First-principles data

Sc6Ni5 (Immm, orthorhombic) | r2SCAN | volume-normalised absorption cross-section of a small spherical particle in water over 400–700 nm: 20 μm²/μm³ | volume-normalised absorption cross-section of a small spherical particle in water over 700–1350 nm: 8.2 μm²/μm³
In4GaSn (P4/mmm, tetragonal) | r2SCAN | volume-normalised absorption cross-section of a small spherical particle in water over 400–700 nm: 4.1 μm²/μm³ | volume-normalised absorption cross-section of a small spherical particle in water over 700–1350 nm: 0.84 μm²/μm³